DFT results

1. T-phase (P42/nmc) Hf₀.₅Zr₀.₅O₂ (101) film with 6 layers of metal ions and vacuum on both sides, indexed on a 3.6 × 3.6 × 5.2 Å cell, Hf and Zr in alternate planes, bare, doped with 2 N for O and 1 O vacancy per 45 Å² cell, dopants in the outermost cation layer: r2SCAN+rVV10 (remark: this method missed its lab check; the doped film is only metastable; the doped film is only metastable with the dopants in the middle; includes a rearrangement of a face with the dopants in the middle) segregation energy relative to the middle of the film (negative if favorable) -0.307 eV per N
2. isolated slab with 6 metal-atom layers built from bulk P21/c ZrO₂ in the (001) orientation, 2×1 cell, bare, doped with 2 N for O and 1 O vacancy per 54 Å² cell, dopants in the second cation layer: r2SCAN on r2SCAN+rVV10 geometries (remark: the same calculation in r2SCAN+rVV10 missed its lab check; includes a move of the O vacancy to the surface; the doped film is only metastable with the dopants in the middle) segregation energy relative to the middle of the film (negative if favorable) -0.282 eV per N
3. Pca2_1 HfO₂ (100) slab in vacuum (6 cation layers), polar axis c, 1×2 cell, bare, doped with 1 N for O and 1 F for O per 51 Å² cell, dopants in the outermost cation layer: one-shot HSE06 on r2SCAN+rVV10 orbitals and geometries (remark: the same calculation in r2SCAN+rVV10 missed its lab check; the doped film is only metastable with the dopants in the middle) segregation energy relative to the middle of the film (negative if favorable) -0.957 eV per N